CaLaPTe (R3m) was studied in HSE06+SOC, where its theoretical direct gap E$_{g}$,dir equals 1.946 eV.
Pd2Pt2Cu (Cmcm) was studied in DFT-HSE06, where its density of states within about 0.2 eV of the Fermi energy equals 0.838 states/eV per atom.